DFT results

With r²SCAN, we obtain for a neutral vacant sulfur site (site 1 of 2) in S4 Se3 Si1 Y8 (space group R3̄m) (32-atom cell, chemical potentials of the pure elements) a defect formation energy of 4.60 eV. With r²SCAN, we obtain for the (001) surface of La2 Rh2 Zn1 (space group C2/c) (7.7 Å slab) a density of states within about 0.2 eV of the Fermi level of 0.516 states/eV per atom.